We ran DFT-PBE on the neutral W_{Nb} defect (next to 6 Se) in orthorhombic NbWSSe3 in Pmm2 (24-atom cell) and found that its density of states within about 0.4 eV of the Fermi level is 0.354 states/eV per atom.

We ran PET-MAD-S 1.6 (machine-learned potential) on the cubic caesium hexachlorogermanate(111) surface in Fm-3m (22.8 Å film) and found that its surface energy is 0.10 J/m².

We ran DFT-PBEsol on the Hf_{Sn} defect in 1T-stannic sulfide (1 in 9) (remark: doubtful: it includes the strain energy of another functional's geometry) and found that its substitution energy is -2.82 eV.

When a (001)-oriented film of HfNi (about 8 Å thick, with Zr for the outermost Hf) is calculated with optB88-vdW, the work function is 4.16 eV.